DFT results

molybdenum phosphide (MoP) (P-6m2, No. 187), freestanding (10-10) thin film (t = 3.08 nm), asymmetric slab of 22 atomic layers, P-terminated top surface, T = 300 K, transport along [0001] | PBEsol on rescaled r2SCAN geometries (remark: not checked against measurements) | Sharvin conductance per width GSh/W at a Fermi-level offset of -0.2 eV 25.6 G₀/nm | Sharvin conductance per width GSh/W at a Fermi-level offset of -0.1 eV 23.7 G₀/nm | Sharvin conductance per width GSh/W at a Fermi-level offset of +0.1 eV 22.8 G₀/nm | Sharvin conductance per width GSh/W at a Fermi-level offset of +0.2 eV 22.1 G₀/nm
Rh (Fm-3m), free-standing 1.14 nm thick (100) film, 6 atomic layers, with 6.9 H atoms/nm² adsorbed in an ordered layer on the top face, 300 K, current along [011] | DFT-r2SCAN (remark: not checked against measurements) | Sharvin conductance per width GSh/W at a Fermi-level offset of -0.2 eV 21.1 G₀/nm | Sharvin conductance per width GSh/W at a Fermi-level offset of -0.1 eV 20.4 G₀/nm | Sharvin conductance per width GSh/W at a Fermi-level offset of +0.1 eV 20.0 G₀/nm | Sharvin conductance per width GSh/W at a Fermi-level offset of +0.2 eV 20.9 G₀/nm
Ir (Fm-3m), free-standing 3 nm thick (110) film, 22 atomic layers, 300 K, current along [001] | PBEsol + non-self-consistent spin-orbit coupling on rescaled r2SCAN geometries (remark: not checked against measurements) | Sharvin conductance per width GSh/W at a Fermi-level offset of -0.2 eV 38.5 G₀/nm | Sharvin conductance per width GSh/W at a Fermi-level offset of -0.1 eV 40.1 G₀/nm | Sharvin conductance per width GSh/W at a Fermi-level offset of +0.1 eV 41.5 G₀/nm | Sharvin conductance per width GSh/W at a Fermi-level offset of +0.2 eV 41.8 G₀/nm
aluminum (Al) (Fm-3m, No. 225), freestanding (110) thin film (t = 0.71 nm), 5 monolayers, 300 K, transport along [001] | PBEsol on rescaled r2SCAN geometries (remark: not checked against measurements) | Sharvin conductance per width GSh/W at a Fermi-level offset of -0.2 eV 9.06 G₀/nm | Sharvin conductance per width GSh/W at a Fermi-level offset of -0.1 eV 8.99 G₀/nm | Sharvin conductance per width GSh/W at a Fermi-level offset of +0.1 eV 9.96 G₀/nm | Sharvin conductance per width GSh/W at a Fermi-level offset of +0.2 eV 10.5 G₀/nm
NiAl (Pm-3m), free-standing 0.61 nm thick (110) film, 3 atomic layers, with 8.6 H atoms/nm² adsorbed in an ordered layer on the top face, 300 K, current along [001] | DFT-r2SCAN (remark: not checked against measurements) | width-normalized ballistic conductance 6.74 G₀/nm | area-specific ballistic conductance G_bal/A 0.860 ×10¹⁵ S/m² | ratio of ballistic conductance per cross-sectional area to that of the bulk 0.871 | conductivity relative to bulk at the same constant relaxation time 0.669 | ballistic conductance ratio G/G_clean (same crystallographic direction) 0.724
trimolybdenum silicide (Mo3Si) (Pm-3n, No. 223), freestanding (100) thin film (t = 0.43 nm), 3 atomic layers thick, Mo/Si-terminated on both sides, at 300 K, current parallel to the better-conducting in-plane <100> axis | DFT-r2SCAN (remark: not checked against measurements; magnetic here, unlike the bulk, perhaps spuriously) | Sharvin conductance per width GSh/W at a Fermi-level offset of -0.2 eV 5.13 G₀/nm | Sharvin conductance per width GSh/W at a Fermi-level offset of -0.1 eV 5.00 G₀/nm | Sharvin conductance per width GSh/W at a Fermi-level offset of +0.1 eV 5.08 G₀/nm | Sharvin conductance per width GSh/W at a Fermi-level offset of +0.2 eV 5.10 G₀/nm
IrAl (Pm-3m), free-standing 1.95 nm thick (100) film, 13 atomic layers, both faces Al-terminated, 300 K, current along [010] | RPBE on rescaled r2SCAN geometries (remark: not checked against measurements; the relaxation wasn't fully converged) | Sharvin conductance per width GSh/W at a Fermi-level offset of -0.2 eV 8.91 G₀/nm | Sharvin conductance per width GSh/W at a Fermi-level offset of -0.1 eV 9.44 G₀/nm | Sharvin conductance per width GSh/W at a Fermi-level offset of +0.1 eV 12.3 G₀/nm | Sharvin conductance per width GSh/W at a Fermi-level offset of +0.2 eV 14.4 G₀/nm
tantalum nitride (TaN) (P-6m2, No. 187), freestanding (0001) thin film (t = 0.72 nm), thickness 5 atomic layers, two Ta-terminated surfaces, plus an ordered top-side N adlayer, areal density 6.7 at./nm², T = 300 K, I ∥ [1-100] | PBEsol on rescaled r2SCAN geometries (remark: not checked against measurements) | Sharvin conductance per width GSh/W at a Fermi-level offset of -0.2 eV 7.75 G₀/nm | Sharvin conductance per width GSh/W at a Fermi-level offset of -0.1 eV 7.52 G₀/nm | Sharvin conductance per width GSh/W at a Fermi-level offset of +0.1 eV 6.35 G₀/nm | Sharvin conductance per width GSh/W at a Fermi-level offset of +0.2 eV 6.23 G₀/nm
tungsten disilicide (WSi2) (I4/mmm, No. 139), freestanding (110) thin film (t = 1.82 nm), 8 monolayers, 300 K, transport along [1-1-1] | DFT-r2SCAN (remark: not checked against measurements) | Sharvin conductance per width GSh/W at a Fermi-level offset of -0.2 eV 9.10 G₀/nm | Sharvin conductance per width GSh/W at a Fermi-level offset of -0.1 eV 7.67 G₀/nm | Sharvin conductance per width GSh/W at a Fermi-level offset of +0.1 eV 7.15 G₀/nm | Sharvin conductance per width GSh/W at a Fermi-level offset of +0.2 eV 6.16 G₀/nm
tantalum (Ta) (Im-3m, No. 229), freestanding (111) thin film (t = 0.48 nm), 5 monolayers, 300 K, transport along [1-21] | DFT-r2SCAN (remark: not checked against measurements; magnetic here, unlike the bulk, perhaps spuriously; functionals differ widely on its moments) | width-normalized ballistic conductance 3.78 G₀/nm | area-specific ballistic conductance G_bal/A 0.612 ×10¹⁵ S/m² | ratio of ballistic conductance per cross-sectional area to that of the bulk 0.357 | conductivity relative to bulk at the same constant relaxation time 0.208 | ballistic conductance fraction max(G↑, G↓)/(G↑ + G↓) 50 %
TaAs (I41md), free-standing 0.52 nm thick (100) film, 3 atomic layers, 300 K, current along [001] | RPBE on rescaled r2SCAN geometries (remark: not checked against measurements) | Sharvin conductance per width GSh/W at a Fermi-level offset of -0.2 eV 1.51 G₀/nm | Sharvin conductance per width GSh/W at a Fermi-level offset of -0.1 eV 1.40 G₀/nm | Sharvin conductance per width GSh/W at a Fermi-level offset of +0.1 eV 1.51 G₀/nm | Sharvin conductance per width GSh/W at a Fermi-level offset of +0.2 eV 1.46 G₀/nm
copper dialuminide (CuAl2) (I4/mcm, No. 140), freestanding (100) thin film (t = 2.9 nm), atomic layers: 29, termination: Al on both faces, as-cut spacing to next Al layer: 1.09 Å, temperature: 300 K, transport direction: [010] | RPBE on rescaled r2SCAN geometries (remark: not checked against measurements) | width-normalized ballistic conductance 28.0 G₀/nm | area-specific ballistic conductance G_bal/A 0.733 ×10¹⁵ S/m² | ratio of ballistic conductance per cross-sectional area to that of the bulk 0.777 | conductivity relative to bulk at the same constant relaxation time 0.642
molybdenum (Mo) (Im-3m, No. 229), freestanding (100) thin film (t = 1.73 nm), 11 monolayers, 300 K, transport along [001] | DFT-r2SCAN (remark: not checked against measurements) | Sharvin conductance per width GSh/W at a Fermi-level offset of -0.2 eV 15.8 G₀/nm | Sharvin conductance per width GSh/W at a Fermi-level offset of -0.1 eV 17.2 G₀/nm | Sharvin conductance per width GSh/W at a Fermi-level offset of +0.1 eV 19.2 G₀/nm | Sharvin conductance per width GSh/W at a Fermi-level offset of +0.2 eV 20.8 G₀/nm
Ru (P63/mmc), free-standing 1.71 nm thick (0001) film, 8 atomic layers, with 7.9 F atoms/nm² adsorbed in an ordered layer on the top face, 300 K, current along [11-20] | DFT-r2SCAN (remark: not checked against measurements) | Sharvin conductance per width GSh/W at a Fermi-level offset of -0.2 eV 28.3 G₀/nm | Sharvin conductance per width GSh/W at a Fermi-level offset of -0.1 eV 28.5 G₀/nm | Sharvin conductance per width GSh/W at a Fermi-level offset of +0.1 eV 28.7 G₀/nm | Sharvin conductance per width GSh/W at a Fermi-level offset of +0.2 eV 30.8 G₀/nm
nickel monosilicide (NiSi) (Pnma, No. 62), freestanding (100) thin film (t = 1.28 nm), 20 atomic planes, Si termination top and bottom, bulk-truncated d12(Si–Ni) = 0.87 Å, 300 K, I ∥ [001] | DFT-r2SCAN (remark: not checked against measurements) | Sharvin conductance per width GSh/W at a Fermi-level offset of -0.2 eV 6.38 G₀/nm | Sharvin conductance per width GSh/W at a Fermi-level offset of -0.1 eV 6.96 G₀/nm | Sharvin conductance per width GSh/W at a Fermi-level offset of +0.1 eV 5.38 G₀/nm | Sharvin conductance per width GSh/W at a Fermi-level offset of +0.2 eV 5.38 G₀/nm
CoSi (P213), free-standing 0.51 nm thick (111) film, 8 atomic layers, unlike faces with the top one Co-terminated and cut 0.71 Å above the next Si layer, 300 K, current along [10-1] | DFT-r2SCAN (remark: not checked against measurements; a lower magnetic state may have been missed; magnetic here, unlike the bulk, perhaps spuriously; functionals differ widely on its moments) | width-normalized ballistic conductance 1.48 G₀/nm | area-specific ballistic conductance G_bal/A 0.226 ×10¹⁵ S/m² | ratio of ballistic conductance per cross-sectional area to that of the bulk 3.43 | conductivity relative to bulk at the same constant relaxation time 6.14 | relative contribution of the majority spin channel to the total ballistic conductance 100 %
W (Im-3m), free-standing 1.75 nm thick (100) film, 11 atomic layers, 300 K, current along [001] | PBEsol on rescaled r2SCAN geometries (remark: not checked against measurements) | width-normalized ballistic conductance 16.7 G₀/nm | area-specific ballistic conductance G_bal/A 0.747 ×10¹⁵ S/m² | ratio of ballistic conductance per cross-sectional area to that of the bulk 0.755 | conductivity relative to bulk at the same constant relaxation time 0.390
MoSi2 (I4/mmm), free-standing 1.95 nm thick (001) film, 15 atomic layers, both faces Si-terminated and cut 1.29 Å above the next Mo layer, 300 K, current along [110] | PBEsol on rescaled r2SCAN geometries (remark: not checked against measurements) | Sharvin conductance per width GSh/W at a Fermi-level offset of -0.2 eV 6.21 G₀/nm | Sharvin conductance per width GSh/W at a Fermi-level offset of -0.1 eV 4.82 G₀/nm | Sharvin conductance per width GSh/W at a Fermi-level offset of +0.1 eV 6.46 G₀/nm | Sharvin conductance per width GSh/W at a Fermi-level offset of +0.2 eV 8.39 G₀/nm
ruthenium aluminide (RuAl) (Pm-3m, No. 221), freestanding (111) thin film (t = 0.78 nm), thickness 9 atomic layers, two Al-terminated surfaces, plus an ordered top-side H adlayer, areal density 6.5 at./nm², T = 300 K, I ∥ [10-1] | DFT-r2SCAN (remark: not checked against measurements) | width-normalized ballistic conductance 5.79 G₀/nm | area-specific ballistic conductance G_bal/A 0.579 ×10¹⁵ S/m² | ratio of ballistic conductance per cross-sectional area to that of the bulk 0.425 | conductivity relative to bulk at the same constant relaxation time 0.279 | ballistic conductance ratio G/G_clean (same crystallographic direction) 1.17
RhAl (Pm-3m), free-standing 1.05 nm thick (110) film, 5 atomic layers, with 8 F atoms/nm² adsorbed in an ordered layer on the top face, 300 K, current along [001] | RPBE on rescaled r2SCAN geometries (remark: not checked against measurements) | width-normalized ballistic conductance 7.95 G₀/nm | area-specific ballistic conductance G_bal/A 0.577 ×10¹⁵ S/m² | ratio of ballistic conductance per cross-sectional area to that of the bulk 1.20 | conductivity relative to bulk at the same constant relaxation time 0.829 | ballistic conductance ratio G/G_clean (same crystallographic direction) 0.882
copper (Cu) (Fm-3m, No. 225), freestanding (100) thin film (t = 3.93 nm), 22 monolayers, 300 K, transport along [011] | DFT-r2SCAN (remark: not checked against measurements) | width-normalized ballistic conductance 59.6 G₀/nm | area-specific ballistic conductance G_bal/A 1.17 ×10¹⁵ S/m² | ratio of ballistic conductance per cross-sectional area to that of the bulk 0.999 | conductivity relative to bulk at the same constant relaxation time 0.961
titanium nitride (TiN) (Fm-3m, No. 225), freestanding (100) thin film (t = 4.02 nm), 19 monolayers, 300 K, transport along [001] | PBEsol on rescaled r2SCAN geometries (remark: not checked against measurements) | Sharvin conductance per width GSh/W at a Fermi-level offset of -0.2 eV 54.0 G₀/nm | Sharvin conductance per width GSh/W at a Fermi-level offset of -0.1 eV 55.3 G₀/nm | Sharvin conductance per width GSh/W at a Fermi-level offset of +0.1 eV 58.4 G₀/nm | Sharvin conductance per width GSh/W at a Fermi-level offset of +0.2 eV 60.6 G₀/nm
niobium phosphide (NbP) (I4_1md, No. 109), freestanding (112) thin film (t = 0.66 nm), asymmetric slab of 6 atomic layers, Nb-terminated top surface, T = 300 K, transport along [1-10] | DFT-r2SCAN (remark: not checked against measurements; magnetic here, unlike the bulk, perhaps spuriously; functionals differ widely on its moments) | Sharvin conductance per width GSh/W at a Fermi-level offset of -0.2 eV 1.71 G₀/nm | Sharvin conductance per width GSh/W at a Fermi-level offset of -0.1 eV 1.74 G₀/nm | Sharvin conductance per width GSh/W at a Fermi-level offset of +0.1 eV 1.10 G₀/nm | Sharvin conductance per width GSh/W at a Fermi-level offset of +0.2 eV 2.51 G₀/nm
scandium trialuminide (Al3Sc) (Pm-3m, No. 221), freestanding (111) thin film (t = 3.07 nm), slab of 13 atomic layers, ordered N adlayer (3.5 atoms/nm²) on the top surface, 300 K, transport along [1-21] | DFT-r2SCAN (remark: not checked against measurements) | width-normalized ballistic conductance 13.6 G₀/nm | area-specific ballistic conductance G_bal/A 0.345 ×10¹⁵ S/m² | ratio of ballistic conductance per cross-sectional area to that of the bulk 0.613 | conductivity relative to bulk at the same constant relaxation time 0.420 | ballistic conductance ratio G/G_clean (same crystallographic direction) 0.942
tungsten carbide (WC) (P-6m2, No. 187), freestanding (11-20) thin film (t = 0.73 nm), 5 monolayers, 300 K, transport along [1-100] | PBEsol on rescaled r2SCAN geometries (remark: not checked against measurements; functionals differ widely on its moments) | Sharvin conductance per width GSh/W at a Fermi-level offset of -0.2 eV 3.01 G₀/nm | Sharvin conductance per width GSh/W at a Fermi-level offset of -0.1 eV 2.62 G₀/nm | Sharvin conductance per width GSh/W at a Fermi-level offset of +0.1 eV 3.60 G₀/nm | Sharvin conductance per width GSh/W at a Fermi-level offset of +0.2 eV 4.19 G₀/nm
titanium disilicide (TiSi2) (Fddd, No. 70), freestanding (001) thin film (t = 1.7 nm), a shortest and c longest, 8 atomic planes, 5.1 ordered O adatoms per nm² on the top side, I ∥ [1-10] at 300 K | RPBE on rescaled r2SCAN geometries (remark: not checked against measurements) | width-normalized ballistic conductance 9.61 G₀/nm | area-specific ballistic conductance G_bal/A 0.432 ×10¹⁵ S/m² | ratio of ballistic conductance per cross-sectional area to that of the bulk 0.705 | conductivity relative to bulk at the same constant relaxation time 0.446 | ballistic conductance ratio G/G_clean (same crystallographic direction) 0.915
niobium arsenide (NbAs) (I4_1md, No. 109), freestanding (001) thin film (t = 1.18 nm), non-symmetric slab, 8 layers of atoms, niobium-terminated upper face decorated with ordered nitrogen adatoms (8.3 nm⁻²), at 300 K, current parallel to the more resistive <100> axis in the film plane | RPBE on rescaled r2SCAN geometries (remark: not checked against measurements) | Sharvin conductance per width GSh/W at a Fermi-level offset of -0.2 eV 6.85 G₀/nm | Sharvin conductance per width GSh/W at a Fermi-level offset of -0.1 eV 6.92 G₀/nm | Sharvin conductance per width GSh/W at a Fermi-level offset of +0.1 eV 3.84 G₀/nm | Sharvin conductance per width GSh/W at a Fermi-level offset of +0.2 eV 3.05 G₀/nm
CoSi2 (Fm-3m), free-standing 0.71 nm thick (100) film, 5 atomic layers, both faces Si-terminated, with 7.1 Cl atoms/nm² adsorbed in an ordered layer on the top face, 300 K, current along [001] | DFT-r2SCAN (remark: not checked against measurements) | Sharvin conductance per width GSh/W at a Fermi-level offset of -0.2 eV 7.59 G₀/nm | Sharvin conductance per width GSh/W at a Fermi-level offset of -0.1 eV 7.06 G₀/nm | Sharvin conductance per width GSh/W at a Fermi-level offset of +0.1 eV 6.85 G₀/nm | Sharvin conductance per width GSh/W at a Fermi-level offset of +0.2 eV 6.94 G₀/nm